formula & symmetry & theory & remark & energy of mixing from SnTe and GeTe in the Fm-3m structure [meV/atom] \\
\hline
ordered Sn$_{0.75}$Ge$_{0.25}$Te & #221 & PW91 & doubtful: it includes the strain energy of another functional's geometry & 23.17 \\